Simulation summary

the aqueous cleavage of the Si-Si bond of SiH2-Si on an edge of a ten-atom cage cut from silicon and capped with H, as on a (100) face (a cluster model of silicon) by HF2⁻, 3 further explicit waters, etchant at 1 mol/L, associative path
functional: ωB97M-V/SMD//B3LYP-D4
remark: this method missed its lab check; rough, as its top isn't a saddle; B3LYP-D4 and ωB97M-V disagree, so the saddle may be misplaced
log10(k_Eyring/s⁻¹) per bond at 25 °C with 1 mol/L etchant: -2.7
log_10 of the per-bond second-order Eyring rate constant (M⁻¹ s⁻¹) at 25 °C in the dilute limit: -2.7

clean p(2×2)-reconstructed Si0.5Ge0.5(100) surface with asymmetric dimers, C atom (bonded to O and 2 C, and to Ge of the surface) of intact adsorbed acetylacetone (enol), θ = 0.82 nm⁻²
functional: PBEsol ΔSCF on r2SCAN+rVV10 geometries
remark: one random arrangement of the alloy
C 1s binding energy (referenced to the vacuum level of the adsorbate-free surface, calibrated to one measured line): 290.58 eV

interstitial Sn in amorphous ZrO2, charge state +4, ground-state site in each structural model, averaged over models
functional: DFT-r2SCAN
remark: this method missed its lab check; a learned potential made the glass
minimum interatomic distance to Sn: 2.01 angstrom

Ru(0001) with 0.25 ML of O in hcp hollows, (2×2), band of the rock of CH3 bonded to Si (the highest in wavenumber of 3 such; 3 modes per cell) at the reacting site after the step SiMe3(NMe2) → SiMe3* + NMe2*, 1.0 nm² surface cell
functional: r2SCAN+rVV10
remark: such values missed their lab check in r2SCAN+rVV10; the product may have lower forms
ω_harm (intensity-weighted mean): 855 cm⁻¹
vibrational wavenumber in the harmonic approximation with hydrogen exchanged for deuterium: 713 cm⁻¹

β-Si3N4(0001) with 6.0 NH2 and 6.0 NH per nm², reaction N-H* + BEt3 → N-BEt2* + C2H6 (first ligand exchange), 1.50 nm² cell
functional: transition-state theory on r2SCAN+rVV10
remark: this method missed its lab check on barriers
decadic logarithm of the unimolecular rate constant (s⁻¹) for reaction of the adsorbed complex at 100 °C: -6.2
decadic logarithm of the unimolecular rate constant (s⁻¹) for reaction of the adsorbed complex at 200 °C: -2.1
decadic logarithm of the unimolecular rate constant (s⁻¹) for reaction of the adsorbed complex at 300 °C: 0.6
decadic logarithm of the unimolecular rate constant (s⁻¹) for reaction of the adsorbed complex at 400 °C: 2.5

clean monoclinic HfO2(-111) surface, surface Hf atom (bonded to 6 O, and to F of the adsorbate; 1.1 Å below the adsorbate-free surface's top heavy atom) beside intact adsorbed ClF3, θ = 0.76 nm⁻²
functional: HSE06 ΔSCF on r2SCAN+rVV10 geometries
remark: its lab check passed, but had no case like this; its calibration, in a metal, may not carry over; at best metastable, as a reacted form is lower; less sure for a transition metal in a compound
Hf 4f7/2 binding energy (referenced to the vacuum level of the adsorbate-free surface, calibrated to one measured line): 21.85 eV

diamond (C), substitutional Sn atom neighboring the C self-interstitial, charge -1, Cs symmetry, local vibrational mode: the 2nd highest of 5 found about its light atoms
functional: DFT-r2SCAN
remark: the defect has a further local mode, which wasn't calculated
harmonic vibrational wavenumber: 1644 cm⁻¹
harmonic frequency with ¹³C substituted for ¹²C at the defect C atom: 1610 cm⁻¹

6-cation-layer rutile (P42/mnm) GeO2(101) slab in vacuum, double-sided adsorption, 6 H2O per side per (2×1) cell of 46 Å²
functional: r2SCAN+rVV10
remark: not checked against measurements
average bond length of 3-fold coordinated surface O: 1.88 angstrom
average Bader charge on surface O atoms bonded to 3 cations: -1.31 e
average M–OH bond length for surface OH coordinated to 1 cation: 1.86 angstrom
mean net Bader charge of OH attached to 1 cation at the surface: -0.64 e
mean metal–ligand bond length of surface OH species attached to 2 metal centres: 1.89 angstrom
mean net Bader charge of OH bridging 2 cations at the surface: -0.64 e

[TaOF2(OH)2(H2O)]⁻ = [TaOF2(OH)3]²⁻ + H⁺ (aqueous)
functional: ωB97M-V/SMD//B3LYP-D4 with no outer waters and a literature proton hydration energy
remark: this method missed its lab check; the method's mean absolute error on like measurements is 4.1 log units
pKa (25 °C): 9.9
ΔG° of reaction at 25 °C: 56.6 kJ mol⁻¹

wurtzite ZnO, clean (10-10) surface, ordered monolayer of the carboxylic acid C11H5F17O2 (R-COOH → RCOO* + H*, R = 1H,1H,2H,2H-perfluorodecyl, H* on a surface anion), grafting density 1.99 molecules/nm², 1 per simulation cell
functional: rev-vdW-DF2
remark: this kind of calculation missed its lab check; such changes were mostly too negative
Φ_coated − Φ_uncoated (step in E_vac at zero band bending): -0.35 eV

one Mn atom on free-standing pristine monolayer 1H-WSe2, at 2% biaxial tension
functional: r2SCAN+rVV10
remark: this method missed its lab check
binding energy at the most stable site, relative to the free atom (positive = bound): 0.72 eV
ΔETS for atom permeation, referenced to the gas-phase atom: 0.37 eV
E_f at the lowest-energy site (μ_Mn = bulk Mn): 2.73 eV
energy of the penetration transition state referenced to bulk Mn: 3.83 eV

shorted FeCAP made of (001)-oriented Pca21 Hf0.5Zr0.5O2 and W(110) electrodes, 8 cation planes thick, ordered alloy, bcc W strained to fit the film, single domain, polarization counted from cubic fluorite, with Ga in place of all the outermost cations and 1/2 O removed for each outermost cation at its top interface, at the top electrode
functional: r2SCAN+rVV10
remark: this method missed its lab check; an interface reacted; includes any change in the interface's bonding
electron barrier change ΔΦn upon polarization switching (away from the electrode minus toward it): 1.04 eV
effective screening length λ: 0.090 angstrom

gas-phase dissociation SiCpF2⁻ → SiF2⁻ + Cp
functional: ωB97M-V//ωB97X-D3(BJ)
remark: not checked against measurements
ΔE_diss(0 K): 2.98 eV

a single Al adatom at an A step (with a square microfacet), with Ti in every second site of its edge, of Al(111)
functional: RPBE
remark: probably depends on the cell's size; the slab's magnetism may be an artefact; the added element's arrangement is assumed
ΔE(terrace → step foot): -0.718 eV

ordered Hf0.5Zr0.5O2 in No. 7, substitutional F on the O site neighboring substitutional Ga on the Hf site, polar orthorhombic phase, Hf and Zr in alternate (001) planes, charge +1, spin 1/2, on the O site with 2 Hf and 1 Zr at a mean 2.11 Å, about C1 symmetry, nucleus: O with 1 Hf at 2.05 Å and 2 Zr at 2.05 to 2.17 Å, 2.76 Å from the atom with the most spin
functional: DFT-HSE06
remark: a lower, rearranged state exists
p-projected spin magnetization within the atom's PAW sphere: 0.028 electrons

gas-phase ligand-exchange reaction Rh(CH2CHCH2)(CO)2 + SiCl(CH3)3 → RhCl(CO)2 + Si(CH2CHCH2)(CH3)3
functional: ωB97X-D3(BJ)
distance between the Rh and C atoms of the reacting bond in the first reactant: 2.17 angstrom
Mayer bond order in reactant 1 of the Rh–C bond involved in the reaction: 1.51
Hirshfeld atomic charge on rhodium in reactant 1: 0.16 e
reacting Si-Cl bond distance in reactant 2: 2.08 angstrom
MBO(Si–Cl) for the reacting bond in the second reactant: 1.09
q_Hirshfeld(Si) in reactant 2: 0.39 e